Computed values

crystal & space group & system & method & result \\
\hline
Cr3BO6 & Pnma & at 300 K & r2SCAN+U & lattice thermal conductivity κ_L 35 W/m·K; phonon thermal conductivity of the isotopically pure crystal 35 W/m·K; lattice thermal conductivity including grain-boundary scattering (100 nm grains) 15 W/m·K; lattice thermal diffusivity (D_lat) 12 mm²/s; C_V 2.87 MJ/(m³ K); heat-capacity-weighted anharmonic phonon linewidth as a percentage of frequency 0.56 \\
BaTeS3 & Pnma & electrons & r2SCAN+SOC & maximum PF/τ at 300 K 8.9 ×10¹⁰ W/(m K² s); maximum PF/τ at 600 K 16 ×10¹⁰ W/(m K² s); maximum PF/τ at 900 K 22 ×10¹⁰ W/(m K² s) \\